Formula, Space group, Case, Method, Remark, Result
"MgZnO2:Sb (space group Pmc2₁) with Sb substituting 6.25% of Mg, [Sb_Mg] = 1.3×10²¹ cm⁻³", -, "ordered alloy host, neutral periodic dopants, undoped r2SCAN lattice kept, Wyckoff site symmetry m, no SOC", LAK on r2SCAN geometries, "not checked against measurements; another form is close in energy, and other methods may prefer it; one dopant per cell can't show mixed charge states", n/ND 1
clean (001) surface of monoclinic ZrO2, -, "ordered monolayer of the alcohol C4H10O (R-OH → RO* + H*, R = butyl, H* on a surface anion)", rev-vdW-DF2, this kind of calculation missed its lab check, grafting density σ with the lower energy per molecule (tested at 2.48 and 3.73) 2.48 molecules/nm²
zircon (ZrSiO4), -, "N(O)–P(Si) center, charge -2, atom: N with 1 P at 1.57 Å and 2 Zr at 2.12 to 2.16 Å, part of the defect", PBEsol ΔSCF on r2SCAN geometries, such values missed their lab check, N 1s core-level binding energy shift relative to substitutional N on the O site in charge state -1 0.20 eV
clean Co(0001), -, "surface Co atom (bonded to 9 Co, and to Cl of the adsorbate; level with the adsorbate-free surface's top heavy atom; one of 6 alike) beside reacted SOCl2 (split into S (on Co), O (on Co) and 2 × Cl (on Co)), adsorbate coverage of 1.19 per nm²", r2SCAN ΔSCF on r2SCAN+rVV10 geometries, other products may be lower; about the mean of a spin-split line, ΔEB(Co 2p3/2) relative to the substrate line -0.16 eV; initial-state part of BE(Co 2p3/2) − BE(substrate Co 2p3/2) -0.16 eV; final-state relaxation term in BE(Co 2p3/2) − BE(substrate Co 2p3/2) 0.00 eV
clean W(110), -, "ordered monolayer of the carboxylic acid C7H5F9O2 (R-COOH → RCOO* + ½ H2, R = 1H,1H,2H,2H-perfluorohexyl), coverage 3.54 molecules nm⁻², 1 per surface cell", r2SCAN+rVV10 on rev-vdW-DF2 geometries, "this kind of calculation missed its lab check; such changes were mostly too negative; a carboxylate has bent over, and binds through its carbon too", work function change upon coating 0.70 eV
interstitial H in amorphous In-Ti oxide (In:Ti = 5:1), -, -, DD-PBE0, "a learned potential made the glass; not checked against measurements; some of its traps are shallow in r2SCAN, and may ionise in a larger cell", standard deviation among sites of the energy of the hydroxyl form with two neighbouring trapped electrons minus that of the hydride form in the -1 charge state 0.41 eV
rutile tin(IV) oxide, P42/mnm, "point defect Pd(Sn), lowest-energy configuration for each charge state", DD-r2SCAN, not checked against measurements, (+1/0) level relative to the valence band maximum 0.80 eV; ∂(ε(+1/0) − E_VBM)/∂P -5 meV/GPa; pressure coefficient of the depth of the (+1/0) charge transition level below the conduction band edge 59 meV/GPa
solid Ru(C10H16)(cod) (C10H16 has SMILES C=C[CH-]CCC(C)=C([CH2-])C), -, "molecular crystal of Pbca symmetry, primitive cell containing 8 formula units", r2SCAN-D4//rev-vdW-DF2, the same calculation in rev-vdW-DF2 missed its lab check on differences between like compounds, sublimation energy excluding zero-point and thermal contributions 104.8 kJ/mol; ΔH_sub(298 K) estimated as ΔE_static − 2RT 99.8 kJ/mol; DFT-D4 dispersion term in the electronic sublimation energy 73.8 kJ/mol
(100) HfF4, -, "top Hf atom (originally bonded to 6 F) carrying 2 OiPr (the surface has 2 F fewer), 1.52 nm² surface cell", r2SCAN+rVV10, a state may be metastable, Bader net atomic charge (NAC) of Hf 2.79 e; sum of the Bader charges of the ligands -1.11 e; Δz of the Hf atom (positive outward) 0.05 Å; d_min(Hf–surface) 2.04 Å; number of surface atoms still bonded to the Hf atom 4
amorphous In-Zn-O with In:Zn = 5:1, -, "O atom (bonded to 3 In; 3.63 Å from the defect) at an O vacancy holding two H (charge +2; as one H on metal and a hydroxyl; the missing O was bonded to 2 In and 1 Zn; nearest metals Zn at 1.9 Å, In at 2.3 Å, In at 2.5 Å, Zn at 2.7 Å and In at 3.4 Å)", DFT-r2SCAN, "not checked against measurements; a learned potential made the glass; without the cell's charged background, about 0.2 eV higher per unit of positive charge; with the core hole its sign may differ", initial-state ΔBE(O 1s) vs. the O mean in the defect-free film 0.27 eV; initial-state ΔBE(O 1s) vs. the same atom without the defect 0.23 eV
InF3(01-12), -, "reaction In(OiPr)3* → In vacancy + In(OiPr)3(g) at a top In atom (originally bonded to 6 F), 1.17 nm² cell", r2SCAN+rVV10, not checked against measurements; a state may be metastable, ΔE_des of the etch product 5.09 eV
bare Ru(0001), -, "band of the C-C stretch of CH bonded to two C and Ru (mixed with the bend of CH bonded to two C and Ru; the highest in wavenumber of 4 such; one mode per cell) at the reacting site after the step C5H5* → C5H4* + H* (earlier: Cp is adsorbed alone), 1.0 nm² cell", r2SCAN+rVV10, such values missed their lab check in r2SCAN+rVV10; the product may have lower forms, vibrational frequency in the harmonic approximation 1393 cm^-1; ν̃_harm with H replaced by ²H 1323 cm^-1
glassy SiO_x at x = 1.5 (Si44O66 structural model), -, "reaction Si-O + HCl → Si-Cl + H-O of one molecule with one Si-O bond, single bond of length 1.66 Å chosen for a low saddle-point energy, nearest neighbours 2 O and 2 Si for the attacked Si and 2 Si for the leaving O, angle at the latter 145°", PBE0-D3(BJ) on r2SCAN+rVV10 geometries, not checked against measurements; the glass is a bond-switching model, energy of the molecular precursor state relative to the gas-phase molecule plus the empty glass -0.39 eV
InGaZnO4, P2/m, "N on O's site next to N on O's site, Ga and Zn ordered in rows, charge +2, spin 1, on the O site with 2 Ga and 2 Zn at a mean 1.99 Å and the O site with 3 In and 1 Zn at a mean 2.12 Å, about C1 symmetry, nucleus: O with 2 Ga at 1.90 to 1.96 Å and 2 Zn at 2.02 to 2.10 Å, 3.64 Å from the atom with the most spin", PBEsol on HSE06 geometries, the ground state is unsure, ¹⁷O isotropic hyperfine coupling constant -8.11 MHz; ¹⁷O dipolar hyperfine coupling T (A∥ = a_iso + 2T) -1.64 MHz; ¹⁷O quadrupole coupling constant 3.31 MHz; net unpaired spin inside the atomic Voronoi polyhedron 0.019 electrons
SiO2(101) surface (α-cristobalite) bearing 4.9 OH/nm² as single silanols, -, "reaction O-WCl4* + NH3 → O-WCl3(NH2)* + HCl (co-reactant's ligand exchange; following O-H* + WCl5 → O-WCl4* + HCl; the grafted W is bonded to one O and one OH of the surface), 1.63 nm² surface cell", RPBE//r2SCAN+rVV10, r2SCAN+rVV10 missed its lab check on barriers; a lower path may exist; the saddle may be that of another motion, transition-state energy relative to the adsorbed state 1.17 eV; apparent activation energy (TS relative to the separated reactants) -0.19 eV; reverse activation energy from the adsorbed products 0.26 eV; overall energy barrier including desorption (largest rise from any state to a later one) 1.17 eV
CoSi2 (cobalt disilicide), Fm-3m, "random distribution of F on the Co sublattice, concentration 17% on the cobalt sublattice, 5.8 per 100 sites overall, frozen ions, orientationally averaged", r2SCAN + Kubo-Greenwood on PBEsol geometries, many defects may have changed form on relaxing; not fully relaxed, residual resistivity ρ0 192 μΩ·cm; concentration-normalised residual resistivity of the defects 33 μΩ cm per % of sites
W at the Ir(111)/3C-SiC(111) coincidence interface with Si-terminated SiC, -, "A = 0.77 nm² per solute, coincidence lattice of 4:3 surface meshes, azimuthal rotation 30°, SiC strained by 1.9% and 1.9%", DFT-r2SCAN, "this method missed its lab check; an idealized interface, with no sites tried inside the SiC; the conductor would break within itself first; includes a transfer of charge that parted faces wouldn't have", "effect of solute on work of separation, per solute atom, Rice-Wang (positive = cohesion-enhancing, negative = embrittling), SiC-side fracture surface carrying the solute 3.78 eV; ΔW_sep/A, solute on the SiC fracture surface 0.79 J/m2"
amorphous In-Zn-O with In:Zn = 2:1, -, "O atom (bonded to 3 In; 2.87 Å from the defect) at an O vacancy (charge +2; the missing O was bonded to 4 In; nearest metals In at 2.4 Å, In at 2.5 Å, In at 2.5 Å, In at 2.7 Å and Zn at 3.5 Å)", LAK on r2SCAN geometries, such values missed their lab check; a learned potential made the glass, ¹⁷O NMR quadrupolar coupling parameter C_Q 4.94 MHz
Si(110):H (1 H per top Si), -, "etch step Cl2(g) → Cl (held as an anion, near the surface but with no covalent bond to it) + Cl (on the site's neighbour Si), with the surface's Si-Si parted, and Si-H formed (the first reaction of Cl2 near the Si-Si chain bond of (*Si)(*SiH)2SiH), 1.25 nm² surface cell", HSE06-D3(BJ)//r2SCAN+rVV10, "its k-points omit Γ, so the gap may be too wide; the path was followed in a higher electronic state", "calculated gap between the highest occupied and lowest unoccupied levels of the thin slab with adsorbed products, including surface states 0.76 eV"
amorphous 3:2:1 indium-gallium-zinc oxide, -, "Ga atom (neighbours O at 1.81, 1.83, 1.84 and 1.90 Å; nearest metal Zn at 3.00 Å), defect-free, melt-quenched sample 7", DFT-r2SCAN, not checked against measurements; a learned potential made the glass, initial-state ΔBE(Ga 1s) vs. the Ga mean in the defect-free film 0.18 eV
IrSi (iridium monosilicide), Pnma, point defect Na(i), DFT-r2SCAN, not checked against measurements; it pushes an atom of Ir off its site, E_sol(Na) vs. bulk Na 3.15 eV
amorphous In-Ga-O with In:Ga = 1:2, -, "O atom (of a hydroxyl; neighbours Ga at 1.91 Å (which has 4 O), In at 2.29 Å (6 O), In at 2.33 Å (6 O); H at 0.991 Å; 0.99 Å from the defect) at interstitial H (charge +1; as a hydroxyl; nearest metals Ga at 2.4 Å, Ga at 2.5 Å, In at 2.5 Å, Ga at 2.6 Å and In at 2.8 Å)", HSE06 ΔSCF on r2SCAN geometries, "a learned potential made the glass; without the cell's charged background, about 0.2 eV higher per unit of positive charge", O 1s binding energy relative to the average for oxygen in the defect-free film 1.69 eV
reaction Rh(CH2CHCH2)(CO)2* → Rh(CH2CHCH2)(CO)* + CO* on Si-terminated MnP-type RhSi(011) (axes b < a < c) precovered with 20.2 Rh per nm², -, surface cell area 1.58 nm², r2SCAN+rVV10//rev-vdW-DF2, the same calculation in rev-vdW-DF2 missed its lab check on clean surfaces' barriers; the surface itself rearranges, ETS relative to the gas-phase reactant -5.03 eV
the gas-phase addition MoOCl3 + SiH2Cl2 → Mo(SiH2ClO)Cl4, -, -, transition-state theory with Eckart tunneling on PW6B95-D3(BJ)//ωB97X-D3(BJ), not checked against measurements; may be far slower at low pressure, log10 of the high-pressure-limit rate constant (cm³ molecule⁻¹ s⁻¹) at 100 °C -22.8; log10 of the high-pressure-limit rate constant (cm³ molecule⁻¹ s⁻¹) at 200 °C -21.3; log10 of the high-pressure-limit rate constant (cm³ molecule⁻¹ s⁻¹) at 300 °C -20.3; log10 of the high-pressure-limit rate constant (cm³ molecule⁻¹ s⁻¹) at 400 °C -19.6
Ge(110) surface with all other surface sites capped by H, -, "reaction I* + H* → HI(g) (recombinative desorption) at two bonded surface atoms (Ge-I and Ge-H), 1.36 nm² surface cell", transition-state theory on r2SCAN+rVV10, this method missed its lab check on barriers; the products lie above the transition state, log10(k/s⁻¹) at 300 °C -3.8; log10(k/s⁻¹) at 400 °C -1.3; log10(k/s⁻¹) at 500 °C 0.7
interstitial-type O defect near the interface of a monoclinic HfO2(001) layer on non-crystalline SiO2, -, "2.1 Å into the monoclinic HfO2 from interface 1, bonded to 1 O at charge +2, bonded to 1 Hf + 2 Si at charge -2", HISS, one site in one model; shallow levels aren't counted; includes a wider rearrangement of the stack; the defect moves or rebonds away from this site; its depth differs with its charge, favored charge state at EF = EV of monoclinic HfO2 2 e; lowest-formation-energy charge state for EF at the conduction band edge of m-HfO2 -2 e
polar orthorhombic (Pca21) HfO2 with Sc on 6.25% of the cation sites and V on 6.25% of the cation sites, -, "stress-free, one quasi-random Hf28Sc2V2O64 cell, single domain, axis 1 the long one and 3 along the polarization as counted from fluorite", DFT-r2SCAN, not checked against measurements, piezoelectric stress constant e33 -1.94 C/m2; piezoelectric stress constant e31 -3.14 C/m2; piezoelectric stress constant e32 -2.09 C/m2; piezoelectric stress constant e15 -0.65 C/m2; piezoelectric stress constant e24 0.45 C/m2
fifth transition state in the aqueous cleavage of the Si-N bond of Si(NH2)2(OH)-NHSiH3 (a cluster model of silicon nitride) by water, -, "4 further explicit waters, in pure water, associative path; at this point: Si-N breaks", B3LYP-D4/C-PCM, -, Si–N distance to the leaving group 2.415 Å; imaginary frequency magnitude 168 cm^-1
gaseous VBr3, -, name: vanadium tribromide, binary-encounter-Bethe (BEB) theory on G0W0 levels//ωB97X-D3(BJ), not checked against measurements, Maxwellian electron-impact ionization rate coefficient at Te = 2 eV 4.6e-16 m³/s; Maxwellian electron-impact ionization rate coefficient at Te = 3 eV 4e-15 m³/s; Maxwellian electron-impact ionization rate coefficient at Te = 5 eV 2.6e-14 m³/s; Maxwellian electron-impact ionization rate coefficient at Te = 10 eV 1.3e-13 m³/s
YAl3N4, Cm, "vanadium substituting for yttrium, alloy with an ordered atomic arrangement", DFT-r2SCAN, -, V–N nearest-neighbour bond length for charge 0 1.95 Å; vanadium displacement from the lattice site in the 0 charge state 0.05 Å
an O vacancy holding one H in amorphous In-Ga-Sn oxide (In:Ga:Sn = 4:1:1), -, "charge 0, with H bonded to Ga at 1.74 Å, In at 1.94 Å, and 2.76 Å from the nearest O", DFT-r2SCAN, a learned potential made the glass, QB(H) -0.48 e
"AlSb (110) surface, otherwise clean", -, "reaction CH3* + H* → CH4(g) (recombinative desorption) at two bonded surface atoms (Al-CH3 and Sb-H), 1.61 nm² surface cell", RPBE//r2SCAN+rVV10, r2SCAN+rVV10 missed its lab check on barriers, activation energy 1.17 eV; reverse activation energy from the adsorbed products 1.60 eV